Simulation summary

Br1 Ce2 Cl1 Se2 (No. 115), 1/1 superlattice by BEEF-vdW -> electronic density of states near the Fermi level (within about 0.4 eV) 1.553 states/eV per atom, spin polarisation of the electronic states near the Fermi level 97.08 %, largest atomic spin magnetic moment 0.992 μB
niobium(IV) sulfide (NbS2) (No. 186) by rev-vdW-DF2 -> electronic density of states near the Fermi level (within about 0.4 eV) 0.519 states/eV per atom
Rh1 V2 (No. 12) by HISS -> electronic density of states near the Fermi level (within about 0.4 eV) 0.531 states/eV per atom
LuNiAl2 (Cmcm) by PBEsol -> electronic density of states near the Fermi level (within about 0.4 eV) 0.429 states/eV per atom
Ba1 Ca1 Ir4 Sr2 (No. 6), 2/2 superlattice by PBEsol -> electronic density of states near the Fermi level (within about 0.4 eV) 0.556 states/eV per atom
LaYMgAl (P4mm) by r²SCAN -> electronic density of states near the Fermi level (within about 0.4 eV) 0.675 states/eV per atom
Sc3BiSbTe (P2/m), 1 + 1 superlattice by vdW-DF3-opt1 -> electronic density of states near the Fermi level (within about 0.4 eV) 0.477 states/eV per atom
NbSeS (P3m1), 3 + 3 superlattice by OFR2 -> electronic density of states near the Fermi level (within about 0.4 eV) 0.550 states/eV per atom
Mo1 Pd1 Pt1 (No. 65), 1/1 superlattice by HSE06 -> electronic density of states near the Fermi level (within about 0.4 eV) 0.563 states/eV per atom, arithmetic mean of the Voigt and Reuss shear moduli 113.8 GPa, modulus of elasticity (Hill average) 296.4 GPa, Voigt-Reuss-Hill Poisson ratio ν_VRH 0.302, longitudinal wave speed cL in a polycrystal 5.213 km s⁻¹, polycrystalline transverse sound velocity 2.774 km s⁻¹
Re1 Te4 W1 (No. 187), 1/1 superlattice by TASK -> electronic density of states near the Fermi level (within about 0.4 eV) 0.233 states/eV per atom, spin polarisation of the electronic states near the Fermi level 73.77 %, largest atomic spin magnetic moment 1.187 μB
Ir3 Nb1 (No. 194) by PBEsol -> electronic density of states near the Fermi level (within about 0.4 eV) 0.409 states/eV per atom
dititanium carbide (Ti2C) (No. 164) by MS-B86bl -> electronic density of states near the Fermi level (within about 0.4 eV) 0.805 states/eV per atom
Cr4 Hf1 Ta1 (No. 216) by TM -> electronic density of states near the Fermi level (within about 0.4 eV) 0.697 states/eV per atom
Th2CuAgAs2O2 (P-4m2) by r²SCAN -> electronic density of states near the Fermi level (within about 0.4 eV) 0.029 states/eV per atom
Al2 Ta3 Zr1 (No. 42) by PBEsol -> electronic density of states near the Fermi level (within about 0.4 eV) 0.542 states/eV per atom
Mn4 Ti1 Zr1 (No. 216) by PBEsol+SOC -> electronic density of states near the Fermi level (within about 0.4 eV) 1.257 states/eV per atom, largest atomic spin magnetic moment 0.693 μB, largest absolute orbital contribution to an atom's magnetic moment 0.007 μB
Au1 Ni4 Sc1 (No. 216) by mBEEF -> electronic density of states near the Fermi level (within about 0.4 eV) 0.894 states/eV per atom
Ag1 Ir2 Mo2 Pt1 W2 (No. 25), 1/1 superlattice by r²SCAN -> electronic density of states near the Fermi level (within about 0.4 eV) 0.539 states/eV per atom
Cu3 Ni3 Ti4 (No. 67), 2/2 superlattice by HSE06 -> electronic density of states near the Fermi level (within about 0.4 eV) 0.480 states/eV per atom
CaYSeS (P4/mmm), 3 + 3 superlattice by rMS-RPBEl -> electronic density of states near the Fermi level (within about 0.4 eV) 0.302 states/eV per atom
Ca1 H1 Mn1 Sb1 (No. 129) by SCAN+rVV10 (remark: not the ground state) -> electronic density of states near the Fermi level (within about 0.4 eV) 0.457 states/eV per atom, spin polarisation of the electronic states near the Fermi level -13.31 %, largest atomic spin magnetic moment 3.432 μB
Pt1 Se4 W1 (No. 166), 1/1 superlattice by r²SCAN+rVV10 -> electronic density of states near the Fermi level (within about 0.4 eV) 0.301 states/eV per atom
Mg2CoCd3 (R-3m) by optPBE-vdW -> electronic density of states near the Fermi level (within about 0.4 eV) 0.646 states/eV per atom, spin polarisation of the electronic states near the Fermi level -31.32 %, largest atomic spin magnetic moment 0.807 μB
Hf1 V3 (No. 129) by r²SCAN -> electronic density of states near the Fermi level (within about 0.4 eV) 1.467 states/eV per atom
Au1 Cu1 In2 Pd6 (No. 5), 1/1 superlattice by HSE06 -> electronic density of states near the Fermi level (within about 0.4 eV) 0.278 states/eV per atom
Cu6 Li1 Pd1 (No. 129), 2/2 superlattice by optB88-vdW -> electronic density of states near the Fermi level (within about 0.4 eV) 0.317 states/eV per atom
Au1 Ta3 (No. 123) by r²SCAN -> electronic density of states near the Fermi level (within about 0.4 eV) 0.847 states/eV per atom
C2 N2 Nb1 V1 Zr2 (No. 10), 2/2 superlattice by r²SCAN-L -> electronic density of states near the Fermi level (within about 0.4 eV) 0.430 states/eV per atom
Ir1 Mo2 Pt5 (No. 38) by LDA -> electronic density of states near the Fermi level (within about 0.4 eV) 0.926 states/eV per atom
Al2 Au2 Hf1 Ni2 Zr1 (No. 156), 1/1 superlattice by r²SCAN -> electronic density of states near the Fermi level (within about 0.4 eV) 0.436 states/eV per atom
Pd4AgAuSn2 (P4/mmm), 1 + 1 superlattice by r²SCAN -> electronic density of states near the Fermi level (within about 0.4 eV) 0.367 states/eV per atom
beta-molybdenum diboride by r²SCAN -> electronic density of states near the Fermi level (within about 0.4 eV) 0.283 states/eV per atom